DFT results

Compound, Space group, System, Theory, Surface energy per unit area [J/m2]
Ta2Si, I4/mcm, "(101) surface, 7.8 Å film", DFT-PBEsol, 2.85